First-principles data

compound  space group  method  remark  energy of mixing ΔE_mix (reference states: GdScO3 and GdLuO3, both in space group Pnma) [meV atom⁻¹]
ScLu3Gd4O12  P-1, triclinic  HSE06  doubtful: it includes the strain energy of another functional's geometry  5.457